Calculated properties

- amorphous phase of In-Ga-Zn-O with 1:4:1 cation stoichiometry, Ga atom (neighbours O at 1.78, 1.86 and 1.89 Å; H at 1.53 Å; nearest metal Zn at 3.21 Å; 1.53 Å from the defect) at an O vacancy holding one H (charge -1; as H on metal; the missing O was bonded to 3 Ga; nearest metals Ga at 1.6 Å, Ga at 1.7 Å, Ga at 2.1 Å, Ga at 3.4 Å and Ga at 3.5 Å): DFT (r2SCAN) (remark: not checked against measurements; a learned potential made the glass; metals trap two of the electrons, and in HSE06 such forms are almost never as stable as charge +1; without the cell's charged background, about 0.2 eV higher per unit of positive charge; with the core hole its sign may differ) initial-state contribution to the Ga 1s binding energy shift from the average over Ga atoms in the defect-free film -0.40 eV, defect-induced initial-state shift in the Ga 1s binding energy of the same atom -0.40 eV
- amorphous phase of In-Ga-Zn-O with 2:1:1 cation stoichiometry, Ga atom (bonded to 4 O; 3.64 Å from the defect) at interstitial H (charge +1; as a hydroxyl; nearest metals Ga at 2.3 Å, In at 2.6 Å, In at 2.8 Å, Ga at 3.1 Å and In at 3.2 Å): DFT (r2SCAN) (remark: not checked against measurements; a learned potential made the glass; includes a lasting rearrangement of the glass; without the cell's charged background, about 0.2 eV higher per unit of positive charge; with the core hole its sign may differ) initial-state contribution to the Ga 1s binding energy shift from the average over Ga atoms in the defect-free film -0.32 eV, defect-induced initial-state shift in the Ga 1s binding energy of the same atom -0.05 eV
- a-GaZnO (Ga:Zn = 5:1), Ga atom (bonded to 5 O; to 4 O without the defect; 2.81 Å from the defect) at interstitial H (charge +1; as a hydroxyl; nearest metals Ga at 2.3 Å, Ga at 2.8 Å, Ga at 2.9 Å, Zn at 2.9 Å and Ga at 3.1 Å): DFT (r2SCAN) (remark: not checked against measurements; a learned potential made the glass; without the cell's charged background, about 0.2 eV higher per unit of positive charge; with the core hole its sign may differ) initial-state contribution to the Ga 1s binding energy shift from the average over Ga atoms in the defect-free film -0.15 eV, defect-induced initial-state shift in the Ga 1s binding energy of the same atom 0.03 eV
- amorphous phase of In-Ga-Zn-O with 3:2:1 cation stoichiometry, Ga atom (bonded to 5 O; 3.83 Å from the defect) at interstitial H (charge +1; as a hydroxyl; nearest metals Ga at 2.2 Å, Ga at 2.4 Å, Zn at 2.5 Å, In at 3.0 Å and In at 3.0 Å): DFT (r2SCAN) (remark: not checked against measurements; a learned potential made the glass; without the cell's charged background, about 0.2 eV higher per unit of positive charge; with the core hole its sign may differ) initial-state contribution to the Ga 1s binding energy shift from the average over Ga atoms in the defect-free film 0.10 eV, defect-induced initial-state shift in the Ga 1s binding energy of the same atom 0.07 eV
- glassy Ga2O3, Ga atom (bonded to 4 O; to 5 O without the defect; 2.89 Å from the defect) at an O vacancy holding two H (charge 0; as two H on metals; the missing O was bonded to 3 Ga; nearest metals Ga at 1.7 Å, Ga at 2.1 Å, Ga at 2.9 Å, Ga at 3.2 Å and Ga at 3.5 Å): DFT (r2SCAN) (remark: not checked against measurements; a learned potential made the glass; with the core hole its sign may differ) initial-state contribution to the Ga 1s binding energy shift from the average over Ga atoms in the defect-free film 0.65 eV, defect-induced initial-state shift in the Ga 1s binding energy of the same atom 0.39 eV
- a-InGaO (In:Ga = 2:1), Ga atom (bonded to 5 O; 3.52 Å from the defect) at an O vacancy (charge +2; the missing O was bonded to 3 In and 1 Ga; nearest metals In at 2.3 Å, Ga at 2.4 Å, In at 2.5 Å, In at 3.2 Å and Ga at 3.5 Å): DFT (r2SCAN) (remark: not checked against measurements; a learned potential made the glass; without the cell's charged background, about 0.2 eV higher per unit of positive charge; with the core hole its sign may differ) initial-state contribution to the Ga 1s binding energy shift from the average over Ga atoms in the defect-free film 0.33 eV, defect-induced initial-state shift in the Ga 1s binding energy of the same atom 0.29 eV
- a-InGaO (In:Ga = 1:1), Ga atom (bonded to 4 O; to 5 O without the defect; 2.41 Å from the defect) at an O vacancy (charge 0; the missing O was bonded to 3 In and 1 Ga; nearest metals In at 1.6 Å, In at 2.0 Å, Ga at 2.4 Å, In at 2.4 Å and In at 3.7 Å): DFT (r2SCAN) (remark: not checked against measurements; a learned potential made the glass; with the core hole its sign may differ) initial-state contribution to the Ga 1s binding energy shift from the average over Ga atoms in the defect-free film 0.25 eV, defect-induced initial-state shift in the Ga 1s binding energy of the same atom 0.20 eV
- a-GaZnO (Ga:Zn = 1:2), Ga atom (bonded to 4 O; 2.57 Å from the defect) at an O vacancy holding two H (charge +2; as one H on metal and a hydroxyl; the missing O was bonded to 1 Ga and 3 Zn; nearest metals Ga at 1.7 Å, Zn at 2.3 Å, Zn at 2.8 Å, Zn at 3.0 Å and Zn at 3.4 Å): DFT (r2SCAN) (remark: not checked against measurements; a learned potential made the glass; without the cell's charged background, about 0.2 eV higher per unit of positive charge; with the core hole its sign may differ) initial-state contribution to the Ga 1s binding energy shift from the average over Ga atoms in the defect-free film 0.03 eV, defect-induced initial-state shift in the Ga 1s binding energy of the same atom 0.57 eV
- amorphous phase of In-Ga-Zn-O with 1:1:2 cation stoichiometry, Ga atom (bonded to 4 O; 3.23 Å from the defect) at interstitial H (charge +1; as a hydroxyl; nearest metals Ga at 2.5 Å, In at 2.6 Å, In at 2.7 Å, Ga at 2.9 Å and Zn at 3.0 Å): DFT (r2SCAN) (remark: not checked against measurements; a learned potential made the glass; without the cell's charged background, about 0.2 eV higher per unit of positive charge; with the core hole its sign may differ) initial-state contribution to the Ga 1s binding energy shift from the average over Ga atoms in the defect-free film 0.36 eV, defect-induced initial-state shift in the Ga 1s binding energy of the same atom -0.01 eV
- amorphous phase of In-Ga-Zn-O with 1:3:6 cation stoichiometry, Ga atom (bonded to 4 O and 1 H; to 4 O without the defect; 1.89 Å from the defect) at interstitial H (charge -1; as H on metal; nearest metals Zn at 1.7 Å, Ga at 1.9 Å, Ga at 2.8 Å, In at 2.8 Å and Zn at 2.9 Å): DFT (r2SCAN) (remark: not checked against measurements; a learned potential made the glass; usually not the lowest form at this charge; without the cell's charged background, about 0.2 eV higher per unit of positive charge; with the core hole its sign may differ) initial-state contribution to the Ga 1s binding energy shift from the average over Ga atoms in the defect-free film 0.19 eV, defect-induced initial-state shift in the Ga 1s binding energy of the same atom 0.11 eV
- amorphous Ga-Zn oxide (Ga:Zn = 1:1), Ga atom (neighbours O at 1.82, 1.82 and 1.87 Å; H at 1.66 Å; nearest metal Ga at 3.05 Å; 1.66 Å from the defect) at an O vacancy holding one H (charge +1; as H on metal; the missing O was bonded to 2 Ga and 1 Zn; nearest metals Ga at 1.8 Å, Zn at 2.0 Å, Ga at 2.8 Å, Ga at 3.5 Å and Ga at 3.6 Å): DFT (r2SCAN) (remark: not checked against measurements; a learned potential made the glass; without the cell's charged background, about 0.2 eV higher per unit of positive charge; with the core hole its sign may differ) initial-state contribution to the Ga 1s binding energy shift from the average over Ga atoms in the defect-free film 0.61 eV, defect-induced initial-state shift in the Ga 1s binding energy of the same atom 0.56 eV
- amorphous In-Ga oxide (In:Ga = 1:5), Ga atom (bonded to 4 O; 3.25 Å from the defect) at interstitial H (charge -1; as H on metal; nearest metals Ga at 1.5 Å, Ga at 3.0 Å, Ga at 3.0 Å, Ga at 3.2 Å and Ga at 3.3 Å): DFT (r2SCAN) (remark: not checked against measurements; a learned potential made the glass; usually not the lowest form at this charge; without the cell's charged background, about 0.2 eV higher per unit of positive charge; with the core hole its sign may differ) initial-state contribution to the Ga 1s binding energy shift from the average over Ga atoms in the defect-free film 0.46 eV, defect-induced initial-state shift in the Ga 1s binding energy of the same atom 0.08 eV
- a-GaZnO (Ga:Zn = 2:1), Ga atom (neighbours O at 1.83, 1.84, 1.85 and 1.88 Å; nearest metal Zn at 3.09 Å; 2.07 Å from the defect) at an O vacancy (charge +2; the missing O was bonded to 3 Ga; nearest metals Ga at 2.1 Å, Ga at 2.1 Å, Ga at 2.6 Å, Ga at 2.8 Å and Zn at 2.9 Å): DFT (r2SCAN) (remark: not checked against measurements; a learned potential made the glass; without the cell's charged background, about 0.2 eV higher per unit of positive charge; with the core hole its sign may differ) initial-state contribution to the Ga 1s binding energy shift from the average over Ga atoms in the defect-free film 0.52 eV, defect-induced initial-state shift in the Ga 1s binding energy of the same atom 0.68 eV
- amorphous phase of In-Ga-Zn-O with 5:1:3 cation stoichiometry, Ga atom (bonded to 5 O; 3.48 Å from the defect) at an O vacancy holding two H (charge 0; as two H on metals; the missing O was bonded to 2 In and 2 Zn; nearest metals In at 2.1 Å, Zn at 2.3 Å, In at 2.4 Å, Zn at 2.6 Å and Zn at 3.7 Å): DFT (r2SCAN) (remark: not checked against measurements; a learned potential made the glass; with the core hole its sign may differ) initial-state contribution to the Ga 1s binding energy shift from the average over Ga atoms in the defect-free film -0.16 eV, defect-induced initial-state shift in the Ga 1s binding energy of the same atom 0.10 eV
- amorphous In-Ga-Zn oxide (In:Ga:Zn = 1:3:2), Ga atom (bonded to 5 O; 3.92 Å from the defect) at an O vacancy with one H 3.6 Å away (charge -1; as H on metal; the missing O was bonded to 1 Ga and 3 Zn; the metals nearest to the vacant site are Zn at 1.2 Å, Ga at 1.6 Å, Zn at 2.4 Å, Ga at 3.0 Å and Ga at 3.5 Å): DFT (r2SCAN) (remark: not checked against measurements; a learned potential made the glass; metals trap two of the electrons, and in HSE06 such forms are almost never as stable as charge +1; without the cell's charged background, about 0.2 eV higher per unit of positive charge; with the core hole its sign may differ) initial-state contribution to the Ga 1s binding energy shift from the average over Ga atoms in the defect-free film -0.04 eV, defect-induced initial-state shift in the Ga 1s binding energy of the same atom 0.10 eV
- amorphous In-Ga-Zn oxide (In:Ga:Zn = 2:3:1), Ga atom (bonded to 4 O; 3.59 Å from the defect) at interstitial H (charge -1; as H on metal; nearest metals Ga at 1.6 Å, In at 1.9 Å, Ga at 2.9 Å, In at 3.3 Å and Ga at 3.4 Å): DFT (r2SCAN) (remark: not checked against measurements; a learned potential made the glass; usually not the lowest form at this charge; includes a lasting rearrangement of the glass; without the cell's charged background, about 0.2 eV higher per unit of positive charge; with the core hole its sign may differ) initial-state contribution to the Ga 1s binding energy shift from the average over Ga atoms in the defect-free film 0.45 eV, defect-induced initial-state shift in the Ga 1s binding energy of the same atom 0.10 eV
- amorphous phase of In-Ga-Zn-O with 2:1:3 cation stoichiometry, Ga atom (bonded to 4 O; to 5 O without the defect; 3.48 Å from the defect) at an O vacancy holding one H (charge -1; as H on metal; the missing O was bonded to 3 In and 1 Zn; nearest metals In at 2.0 Å, In at 2.1 Å, Zn at 2.4 Å, Zn at 3.2 Å and Zn at 3.2 Å): DFT (r2SCAN) (remark: not checked against measurements; a learned potential made the glass; it may ionize in a larger cell; metals trap two of the electrons, and in HSE06 such forms are almost never as stable as charge +1; includes a lasting rearrangement of the glass; without the cell's charged background, about 0.2 eV higher per unit of positive charge; with the core hole its sign may differ) initial-state contribution to the Ga 1s binding energy shift from the average over Ga atoms in the defect-free film 0.29 eV, defect-induced initial-state shift in the Ga 1s binding energy of the same atom 0.40 eV
- a-InGaO (In:Ga = 1:2), Ga atom (neighbours O at 1.87, 1.88, 1.92, 1.96 and 2.13 Å; nearest metal In at 3.08 Å), defect-free, quenched sample 3: DFT (r2SCAN) (remark: not checked against measurements; a learned potential made the glass) initial-state contribution to the Ga 1s binding energy shift from the average over Ga atoms in the defect-free film -0.43 eV
- amorphous In-Ga-Zn oxide (In:Ga:Zn = 5:1:6), Ga atom (neighbours O at 1.85, 1.86 and 1.93 Å; H at 1.58 Å; nearest metal In at 3.05 Å; 1.58 Å from the defect) at an O vacancy holding one H (charge +1; as H on metal; the missing O was bonded to 2 In and 1 Ga; nearest metals Ga at 1.8 Å, In at 2.5 Å, In at 2.5 Å, Zn at 3.2 Å and In at 3.6 Å): DFT (r2SCAN) (remark: not checked against measurements; a learned potential made the glass; without the cell's charged background, about 0.2 eV higher per unit of positive charge; with the core hole its sign may differ) initial-state contribution to the Ga 1s binding energy shift from the average over Ga atoms in the defect-free film 0.32 eV, defect-induced initial-state shift in the Ga 1s binding energy of the same atom 0.25 eV
- amorphous phase of In-Ga-Zn-O with 4:1:1 cation stoichiometry, Ga atom (bonded to 4 O; 3.82 Å from the defect) at an O vacancy (charge 0; the missing O was bonded to 2 In and 1 Ga; nearest metals Ga at 1.6 Å, In at 1.8 Å, In at 2.5 Å, In at 3.3 Å and In at 3.5 Å): DFT (r2SCAN) (remark: not checked against measurements; a learned potential made the glass; with the core hole its sign may differ) initial-state contribution to the Ga 1s binding energy shift from the average over Ga atoms in the defect-free film -0.31 eV, defect-induced initial-state shift in the Ga 1s binding energy of the same atom 0.06 eV
- a-InGaZnO4 cooled at a rate of 3 × 10¹² K/s, Ga atom (bonded to 4 O; 3.52 Å from the defect) at interstitial H (charge +1; as a hydroxyl; nearest metals Ga at 2.4 Å, Zn at 2.5 Å, In at 2.9 Å, Zn at 3.0 Å and Ga at 3.3 Å): DFT (r2SCAN) (remark: not checked against measurements; a learned potential made the glass; without the cell's charged background, about 0.2 eV higher per unit of positive charge; with the core hole its sign may differ) initial-state contribution to the Ga 1s binding energy shift from the average over Ga atoms in the defect-free film -0.16 eV, defect-induced initial-state shift in the Ga 1s binding energy of the same atom -0.01 eV